Simulation summary

## GaAlNAs (Cm), Cm order with 50% unlike pairs
PET-OMat-S (machine-learned potential) results
energy relative to the Pm order: -1.107 meV/atom

## La2MnN2Cl2 (I4/mmm)
MACE-MPA-0 (machine-learned potential) results
remark: doubtful: it relaxed to a cell whose proportions differ from the given one's by over 8%
bulk modulus: 39 GPa